Relaxed structures from a DFT study of interstitial H near the interface of pseudomorphic Al0.5Ga0.5N on GaN(0001)

They can include metastable forms and reference structures, such as a clean host or a free molecule. Learned potentials proposed many of the starting structures, and made any amorphous part.

A periodic cell (Al80Ga240HN320, charge -1), relaxed in HSE06:
641
Lattice="12.7344 11.0283 0 -12.7344 11.0283 0 0 0 25.6158" pbc="T T T"
N 0.001 1.841 0.727
N -4.78 4.594 0.68
N -1.591 4.591 0.718
N 1.589 4.591 0.672
N 4.777 4.591 0.718
N -0.006 7.349 0.667
N -6.371 7.353 0.68
N -3.187 7.356 0.718
N 3.188 7.352 0.712
N 6.37 7.354 0.673
N -11.141 10.112 0.727
N -7.961 10.11 0.682
N -4.772 10.11 0.726
N -1.597 10.11 0.671
N 1.593 10.114 0.712
N 4.775 10.11 0.671
N 7.958 10.11 0.726
N 11.139 10.11 0.682
N -9.553 12.867 0.682
N -6.364 12.866 0.726
N -3.185 12.865 0.681
N -0.003 12.871 0.717
N 3.185 12.869 0.673
N 6.367 12.867 0.726
N 9.546 12.864 0.681
N -4.777 15.622 0.68
N -1.591 15.627 0.725
N 1.589 15.624 0.679
N 4.777 15.627 0.725
N -3.181 18.383 0.725
N -0.002 18.381 0.681
N 3.184 18.383 0.726
Ga -3.19 3.673 1.335
Ga 3.175 3.677 1.339
Ga -4.782 6.431 1.335
Ga -1.593 6.433 1.335
Ga 1.586 6.43 1.324
Ga 4.785 6.433 1.335
Ga -6.371 9.189 1.338
Ga -0.006 9.188 1.324
Ga 3.188 9.193 1.337
Ga 6.357 9.188 1.339
Ga -7.965 11.947 1.338
Ga -1.596 11.941 1.339
Ga 4.768 11.941 1.339
Ga 11.137 11.947 1.338
Ga 1.596 11.957 1.335
Ga -6.362 14.707 1.349
Ga -3.188 14.7 1.337
Ga 0.004 14.708 1.348
Ga 3.178 14.702 1.335
Ga -4.781 17.459 1.335
Ga -1.588 17.466 1.35
Ga 1.586 17.459 1.336
Ga 4.78 17.466 1.35
Ga -0.006 20.218 1.337
Ga 0.007 3.683 1.353
Ga -9.546 9.195 1.351
Ga -3.175 9.194 1.352
Ga 9.553 9.195 1.351
Ga -4.769 11.949 1.351
Ga 7.961 11.949 1.351
Ga -11.138 11.953 1.352
Ga 6.371 14.706 1.351
N -3.191 3.671 3.294
N 0.004 3.683 3.306
N 3.178 3.681 3.298
N -4.783 6.431 3.294
N -1.608 6.424 3.277
N 1.589 6.433 3.271
N 4.794 6.424 3.276
N -9.55 9.194 3.305
N -6.368 9.191 3.297
N -3.176 9.191 3.306
N -0.002 9.188 3.271
N 3.183 9.19 3.279
N 6.357 9.189 3.298
N 9.55 9.194 3.306
N -7.962 11.949 3.298
N -4.771 11.946 3.305
N -1.591 11.94 3.297
N 4.769 11.94 3.297
N 7.956 11.946 3.305
N 11.14 11.949 3.298
N -11.142 11.952 3.306
N 1.593 11.968 3.276
N -6.362 14.702 3.302
N -3.183 14.701 3.296
N 0 14.71 3.301
N 3.182 14.708 3.293
N 6.365 14.703 3.305
N -4.773 17.459 3.294
N -1.59 17.465 3.304
N 1.589 17.463 3.296
N 4.775 17.465 3.304
N -0.003 20.221 3.297
Ga -0.001 1.846 3.937
Ga -4.778 4.594 3.936
Ga -1.596 4.595 3.931
Ga 4.776 4.595 3.931
Ga -3.186 7.349 3.931
Ga -0.012 7.345 3.907
Ga 3.194 7.344 3.904
Ga -6.367 7.354 3.937
Ga 6.368 7.35 3.934
Ga -11.144 10.114 3.934
Ga -7.957 10.113 3.938
Ga -4.768 10.106 3.937
Ga 1.59 10.123 3.903
Ga 7.948 10.106 3.937
Ga 11.14 10.113 3.938
Ga -9.551 12.875 3.94
Ga -6.365 12.864 3.934
Ga -3.177 12.861 3.94
Ga 0 12.867 3.931
Ga 3.182 12.868 3.934
Ga 6.358 12.86 3.937
Ga 9.547 12.865 3.938
Ga -4.773 15.622 3.936
Ga -1.593 15.624 3.933
Ga 1.592 15.625 3.936
Ga 4.773 15.624 3.933
Ga -3.185 18.381 3.933
Ga 0 18.384 3.937
Ga 3.182 18.382 3.933
Ga 1.592 4.616 3.958
Ga -1.574 10.099 3.958
Ga 4.757 10.099 3.958
N -0.073 7.31 5.823
N 3.255 7.309 5.821
N 1.59 10.193 5.82
N -0.001 1.846 5.895
N -4.782 4.592 5.894
N -1.606 4.578 5.889
N 1.591 4.634 5.911
N 4.787 4.577 5.889
N -3.205 7.348 5.889
N 6.387 7.349 5.891
N -6.374 7.355 5.894
N -11.144 10.113 5.893
N -7.958 10.112 5.895
N -4.767 10.105 5.895
N -1.558 10.089 5.91
N 4.739 10.089 5.911
N 7.948 10.105 5.895
N 11.14 10.112 5.895
N -9.552 12.874 5.897
N -6.362 12.859 5.893
N -3.176 12.86 5.896
N -0.009 12.885 5.889
N 3.19 12.885 5.891
N 6.357 12.86 5.895
N 9.543 12.86 5.895
N -4.77 15.62 5.894
N -1.594 15.63 5.892
N 1.591 15.63 5.894
N 4.775 15.63 5.892
N -3.179 18.383 5.892
N 0 18.385 5.894
N 3.181 18.384 5.893
Ga -3.19 3.67 6.527
Ga 0.01 3.698 6.526
Ga 3.171 3.698 6.527
Ga -4.784 6.433 6.526
Ga -1.611 6.422 6.511
Ga 4.792 6.422 6.51
Ga -9.551 9.194 6.526
Ga -6.362 9.193 6.526
Ga -3.159 9.188 6.526
Ga 6.34 9.188 6.527
Ga 9.543 9.193 6.525
Ga -4.769 11.942 6.527
Ga -1.578 11.926 6.527
Ga 4.76 11.925 6.527
Ga 7.949 11.942 6.527
Ga -11.144 11.955 6.527
Ga -7.96 11.953 6.526
Ga 1.59 11.967 6.51
Ga 11.142 11.953 6.526
Ga -6.363 14.697 6.526
Ga -3.179 14.699 6.526
Ga -0.004 14.71 6.526
Ga 3.185 14.71 6.527
Ga 6.361 14.698 6.525
Ga -4.769 17.461 6.526
Ga -1.592 17.465 6.527
Ga 1.591 17.465 6.527
Ga 4.773 17.465 6.527
Ga -0.002 20.223 6.526
Ga 1.591 6.555 6.558
Ga 0.106 9.129 6.558
Ga 3.074 9.127 6.559
H 1.593 8.272 7.21
N -3.186 3.676 8.487
N -0.006 3.665 8.491
N 3.187 3.666 8.489
N -4.778 6.434 8.486
N -1.593 6.433 8.482
N 1.591 6.383 8.542
N 4.773 6.433 8.481
N -9.553 9.19 8.487
N -6.372 9.19 8.485
N -3.196 9.192 8.491
N -0.044 9.215 8.542
N 3.225 9.215 8.546
N 6.377 9.192 8.489
N 9.553 9.189 8.487
N -11.144 11.945 8.489
N -7.958 11.944 8.485
N -4.778 11.948 8.489
N 1.59 11.947 8.481
N 7.958 11.948 8.489
N 11.14 11.944 8.485
N -1.599 11.957 8.489
N 4.781 11.957 8.489
N -6.368 14.704 8.489
N -3.185 14.708 8.485
N -0.001 14.706 8.489
N 3.182 14.707 8.486
N 6.366 14.708 8.487
N -4.775 17.462 8.486
N -1.592 17.462 8.488
N 1.591 17.463 8.486
N 4.773 17.462 8.488
N 0 20.218 8.485
Ga -0.005 1.835 9.119
Ga -4.774 4.597 9.116
Ga -1.591 4.598 9.116
Ga 1.591 4.572 9.134
Ga 4.769 4.598 9.116
Ga -6.367 7.353 9.117
Ga -3.181 7.353 9.116
Ga 0.011 7.359 9.115
Ga 3.17 7.358 9.118
Ga 6.362 7.354 9.113
Ga -11.145 10.109 9.119
Ga -7.96 10.109 9.116
Ga -4.781 10.108 9.119
Ga -1.612 10.122 9.134
Ga 1.589 10.096 9.118
Ga 4.795 10.122 9.134
Ga 7.96 10.108 9.119
Ga 11.142 10.109 9.116
Ga -9.548 12.864 9.116
Ga -6.37 12.866 9.119
Ga -3.185 12.871 9.116
Ga -0.001 12.861 9.116
Ga 3.182 12.862 9.113
Ga 6.366 12.87 9.119
Ga 9.55 12.868 9.117
Ga -4.777 15.626 9.116
Ga -1.594 15.623 9.119
Ga 1.591 15.623 9.116
Ga 4.773 15.623 9.119
Ga -3.187 18.38 9.119
Ga 0 18.381 9.117
Ga 3.181 18.38 9.12
N -0.005 1.832 11.083
N -4.774 4.597 11.076
N -1.596 4.593 11.082
N 1.592 4.581 11.097
N 4.771 4.593 11.082
N 3.182 7.349 11.091
N -6.367 7.353 11.077
N -3.189 7.351 11.082
N -0.002 7.352 11.085
N 6.369 7.354 11.077
N -11.147 10.107 11.082
N -7.96 10.109 11.076
N -4.784 10.108 11.083
N -1.604 10.118 11.097
N 1.588 10.111 11.091
N 4.789 10.119 11.098
N 7.96 10.108 11.083
N 11.144 10.109 11.076
N -9.549 12.863 11.078
N -6.372 12.864 11.082
N -3.186 12.871 11.078
N -0.005 12.866 11.082
N 3.185 12.869 11.077
N 6.366 12.869 11.083
N 9.552 12.867 11.077
N -4.775 15.626 11.076
N -1.596 15.623 11.082
N 1.592 15.626 11.076
N 4.772 15.623 11.082
N -3.187 18.379 11.082
N 0.001 18.382 11.076
N 3.179 18.379 11.082
Ga -3.186 3.676 11.716
Ga -0.002 3.673 11.711
Ga 3.183 3.671 11.722
Ga -4.778 6.433 11.716
Ga -1.591 6.435 11.706
Ga 1.588 6.428 11.712
Ga 4.775 6.435 11.706
Ga -9.551 9.191 11.706
Ga -6.372 9.189 11.717
Ga -3.188 9.191 11.711
Ga -0.007 9.191 11.712
Ga 3.187 9.193 11.701
Ga 6.368 9.189 11.722
Ga 9.552 9.191 11.707
Ga -11.142 11.948 11.706
Ga -7.962 11.944 11.717
Ga -4.775 11.949 11.706
Ga 1.592 11.948 11.706
Ga 7.96 11.949 11.706
Ga 11.138 11.944 11.717
Ga -1.598 11.951 11.722
Ga 4.774 11.951 11.722
Ga -6.368 14.706 11.705
Ga -3.189 14.705 11.717
Ga 0 14.705 11.705
Ga 3.18 14.702 11.716
Ga 6.369 14.707 11.706
Ga -4.781 17.461 11.716
Ga -1.592 17.463 11.706
Ga 1.588 17.46 11.717
Ga 4.776 17.463 11.706
Ga -0.003 20.217 11.717
N -3.216 3.658 13.686
N 0.027 3.691 13.668
N 3.155 3.656 13.692
N -4.808 6.416 13.686
N -1.565 6.45 13.665
N 1.56 6.414 13.688
N 4.807 6.45 13.665
N -9.522 9.208 13.663
N -6.4 9.173 13.687
N -3.158 9.207 13.668
N -0.033 9.174 13.688
N 3.215 9.209 13.664
N 6.34 9.172 13.692
N 9.582 9.208 13.663
N -7.99 11.929 13.687
N -1.624 11.934 13.692
N 4.745 11.934 13.692
N 11.111 11.928 13.687
N -11.113 11.964 13.664
N -4.746 11.965 13.664
N 1.621 11.968 13.665
N 7.989 11.965 13.663
N -6.337 14.722 13.663
N -3.215 14.688 13.687
N 0.03 14.724 13.662
N 3.152 14.689 13.686
N 6.397 14.724 13.663
N -4.806 17.444 13.687
N 1.56 17.445 13.686
N -1.562 17.48 13.663
N 4.804 17.48 13.663
N -0.031 20.201 13.687
Ga 0.001 1.838 14.28
Al -4.778 4.595 14.265
Ga -1.592 4.597 14.28
Al 1.589 4.594 14.264
Ga 4.778 4.597 14.279
Al -6.37 7.352 14.265
Ga -3.183 7.353 14.28
Al -0.002 7.352 14.262
Ga 3.184 7.354 14.274
Al 6.365 7.351 14.267
Ga -11.141 10.111 14.279
Al -7.962 10.108 14.266
Ga -4.776 10.111 14.28
Al -1.595 10.109 14.264
Ga 1.593 10.111 14.274
Al 4.774 10.109 14.264
Ga 7.962 10.111 14.28
Al 11.14 10.108 14.266
Al -9.553 12.864 14.267
Ga -6.366 12.868 14.278
Al -3.187 12.867 14.267
Ga 0.002 12.869 14.279
Al 3.181 12.867 14.267
Ga 6.369 12.869 14.28
Al 9.548 12.866 14.265
Al -4.778 15.623 14.265
Ga -1.59 15.625 14.278
Al 1.589 15.624 14.265
Ga 4.776 15.625 14.278
Ga -3.182 18.382 14.278
Al -0.002 18.38 14.266
Ga 3.185 18.382 14.279
N 0.028 1.853 16.24
N -4.809 4.577 16.163
N -1.565 4.611 16.239
N 1.558 4.575 16.163
N 4.804 4.611 16.239
N -6.401 7.334 16.163
N -0.034 7.333 16.162
N 6.335 7.333 16.164
N -3.157 7.369 16.239
N 3.212 7.369 16.237
N -11.115 10.125 16.239
N -7.993 10.09 16.163
N -4.749 10.127 16.239
N -1.626 10.092 16.163
N 1.62 10.127 16.237
N 4.743 10.092 16.162
N 7.988 10.127 16.239
N 11.11 10.09 16.163
N -9.584 12.846 16.164
N -3.218 12.849 16.164
N 3.15 12.85 16.164
N 9.518 12.848 16.163
N -6.34 12.883 16.238
N 0.028 12.885 16.239
N 6.396 12.884 16.239
N -4.809 15.605 16.163
N -1.564 15.641 16.238
N 1.558 15.606 16.163
N 4.803 15.641 16.238
N -3.155 18.397 16.238
N -0.033 18.362 16.163
N 3.211 18.398 16.238
Ga -3.194 3.671 16.805
Al 0.004 3.679 16.799
Ga 3.174 3.671 16.804
Ga -4.786 6.428 16.805
Al -1.588 6.437 16.799
Ga 1.582 6.428 16.801
Al 4.779 6.437 16.799
Al -9.547 9.193 16.802
Ga -6.378 9.185 16.805
Al -3.18 9.194 16.799
Ga -0.01 9.185 16.801
Al 3.188 9.194 16.797
Ga 6.357 9.186 16.803
Al 9.556 9.193 16.801
Al -11.138 11.95 16.802
Ga -7.969 11.942 16.806
Ga -1.602 11.943 16.803
Ga 4.766 11.943 16.803
Ga 11.132 11.942 16.806
Al -4.772 11.951 16.801
Al 1.596 11.951 16.799
Al 7.964 11.951 16.801
Al -6.363 14.708 16.801
Ga -3.194 14.7 16.805
Al 0.004 14.708 16.801
Ga 3.173 14.7 16.805
Al 6.372 14.708 16.801
Ga -4.785 17.456 16.805
Al -1.587 17.465 16.801
Ga 1.582 17.457 16.805
Al 4.78 17.465 16.801
Ga -0.01 20.213 16.806
N 0.033 3.695 18.695
N -1.559 6.453 18.694
N 4.809 6.453 18.694
N -9.518 9.21 18.696
N -3.151 9.211 18.694
N 3.217 9.211 18.692
N 9.585 9.21 18.696
N -11.109 11.966 18.696
N -4.742 11.968 18.695
N 1.625 11.968 18.694
N 7.993 11.968 18.695
N -6.333 14.724 18.695
N 0.033 14.726 18.695
N 6.4 14.725 18.695
N -1.558 17.482 18.696
N 4.808 17.482 18.696
N -3.217 3.658 18.765
N 3.152 3.657 18.764
N -4.809 6.415 18.765
N 1.559 6.415 18.762
N -6.4 9.172 18.765
N -0.033 9.172 18.762
N 6.336 9.172 18.764
N -7.991 11.929 18.765
N -1.625 11.93 18.763
N 4.743 11.93 18.763
N 11.11 11.929 18.765
N -3.216 14.687 18.764
N 3.151 14.688 18.764
N -4.807 17.443 18.765
N 1.559 17.444 18.765
N -0.032 20.201 18.766
Ga 0.007 1.843 19.334
Al -4.782 4.592 19.333
Ga -1.585 4.6 19.332
Al 1.585 4.592 19.33
Ga 4.783 4.6 19.332
Al -6.374 7.349 19.333
Al -0.007 7.349 19.329
Al 6.361 7.349 19.331
Ga -3.177 7.357 19.332
Ga 3.191 7.357 19.33
Ga -11.135 10.114 19.335
Al -7.966 10.106 19.334
Ga -4.768 10.115 19.333
Al -1.598 10.107 19.33
Ga 1.599 10.115 19.33
Al 4.769 10.107 19.33
Ga 7.967 10.115 19.333
Al 11.136 10.106 19.334
Al -9.557 12.863 19.333
Ga -6.36 12.871 19.334
Al -3.19 12.864 19.332
Ga 0.007 12.872 19.332
Al 3.177 12.864 19.331
Ga 6.375 12.872 19.333
Al 9.544 12.863 19.333
Al -4.782 15.62 19.333
Ga -1.584 15.629 19.334
Al 1.585 15.621 19.333
Ga 4.783 15.629 19.334
Ga -3.176 18.386 19.334
Al -0.006 18.378 19.334
Ga 3.191 18.386 19.335
N -4.812 4.575 21.224
N 1.556 4.574 21.222
N -6.404 7.333 21.225
N -0.036 7.332 21.221
N 6.333 7.332 21.223
N -7.995 10.089 21.226
N -1.629 10.09 21.221
N 4.74 10.09 21.221
N 11.107 10.089 21.226
N -9.587 12.845 21.225
N -3.22 12.847 21.224
N 3.148 12.848 21.223
N 9.515 12.846 21.225
N -4.811 15.603 21.224
N 1.556 15.605 21.225
N -0.036 18.361 21.226
N 0.03 1.855 21.294
N -1.563 4.612 21.292
N 4.806 4.612 21.292
N -3.155 7.37 21.292
N 3.214 7.37 21.29
N -11.113 10.127 21.296
N -4.747 10.128 21.294
N 1.621 10.128 21.29
N 7.99 10.128 21.294
N -6.338 12.884 21.295
N 0.029 12.886 21.292
N 6.398 12.885 21.293
N -1.562 15.642 21.294
N 4.805 15.642 21.294
N -3.153 18.399 21.295
N 3.213 18.399 21.296
Ga -3.195 3.67 21.863
Al 0.004 3.679 21.862
Ga 3.173 3.67 21.861
Ga -4.787 6.428 21.863
Al -1.588 6.436 21.861
Ga 1.581 6.427 21.858
Al 4.781 6.436 21.862
Al -9.546 9.194 21.867
Ga -6.378 9.185 21.865
Al -3.18 9.194 21.862
Ga -0.011 9.185 21.858
Al 3.188 9.194 21.86
Ga 6.357 9.185 21.861
Al 9.555 9.194 21.866
Ga -7.97 11.942 21.865
Ga -1.603 11.942 21.861
Ga 4.765 11.942 21.861
Ga 11.132 11.942 21.865
Al -11.138 11.951 21.866
Al -4.771 11.951 21.865
Al 1.596 11.952 21.861
Al 7.963 11.951 21.865
Al -6.362 14.707 21.864
Ga -3.194 14.699 21.864
Al 0.004 14.709 21.864
Ga 3.173 14.7 21.863
Al 6.372 14.708 21.865
Ga -4.786 17.456 21.863
Al -1.587 17.465 21.866
Ga 1.581 17.457 21.865
Al 4.78 17.465 21.866
Ga -0.011 20.214 21.866
N -3.22 3.656 23.82
N 0.034 3.695 23.755
N 3.149 3.656 23.817
N -4.812 6.414 23.82
N 1.557 6.413 23.814
N -1.56 6.452 23.754
N 4.812 6.453 23.754
N -9.516 9.212 23.761
N -6.402 9.172 23.822
N -3.15 9.211 23.755
N -0.036 9.171 23.814
N 3.219 9.211 23.752
N 6.334 9.171 23.817
N 9.585 9.212 23.76
N -7.993 11.928 23.823
N -1.627 11.929 23.816
N 4.742 11.929 23.816
N 11.108 11.928 23.822
N -11.108 11.968 23.76
N -4.74 11.968 23.759
N 1.626 11.971 23.754
N 7.993 11.968 23.759
N -6.331 14.724 23.758
N -3.217 14.685 23.821
N 0.035 14.727 23.757
N 3.149 14.687 23.819
N 6.401 14.725 23.759
N -4.808 17.442 23.819
N 1.557 17.444 23.822
N -1.557 17.483 23.76
N 4.81 17.483 23.76
N -0.035 20.2 23.823
Ga 0.005 1.843 24.392
Al -4.78 4.593 24.398
Ga -1.587 4.597 24.386
Al 1.587 4.592 24.394
Ga 4.78 4.596 24.386
Al -0.005 7.35 24.39
Al -6.372 7.351 24.399
Ga -3.18 7.357 24.386
Ga 3.189 7.355 24.382
Al 6.365 7.351 24.394
Ga -11.138 10.114 24.392
Al -7.963 10.108 24.401
Ga -4.769 10.113 24.392
Al -1.597 10.108 24.393
Ga 1.597 10.113 24.382
Al 4.772 10.108 24.393
Ga 7.962 10.113 24.392
Al 11.138 10.108 24.401
Al -9.555 12.866 24.4
Ga -6.361 12.87 24.391
Al -3.187 12.864 24.399
Ga 0.003 12.871 24.386
Al 3.181 12.866 24.394
Ga 6.371 12.869 24.391
Al 9.545 12.864 24.399
Al -4.779 15.621 24.398
Ga -1.587 15.627 24.39
Al 1.587 15.622 24.398
Ga 4.78 15.627 24.39
Ga -3.179 18.385 24.391
Al -0.004 18.38 24.4
Ga 3.188 18.385 24.391
